Within rev-vdW-DF2//r²SCAN+rVV10, the etch step (*O)3SiF + FNO(g) → (*O)2SiF2 + *ONO (FNO breaking the Si-O back bond) on amorphous SiO2 with 4.1 F per nm² (at the Si that starts bonded to F at 1.56, O at 1.61, O at 1.62 and O at 1.64 Å, whose 1.64 Å bond breaks, 1.45 nm² cell) (remark: r2SCAN+rVV10 missed its lab check on barriers; a lower path may exist; one patch of a glass that a learned potential made; one site of one small amorphous model; the surface is metastable, as it has a lower form) is found to have an activation barrier relative to the adsorbed reactants of 0.64 eV, an energy of the transition state with respect to the infinitely separated reactants of 0.33 eV, a reverse activation barrier of 1.57 eV and an effective barrier (largest energy rise from an earlier to a later state along the pathway) of 0.64 eV.